According to LDA, ordered Ta₁.₅Nb₀.₅O₅ (Pmm2) (+1.5% biaxial strain in the (001) plane) has a calculated bandgap of 1.58 eV.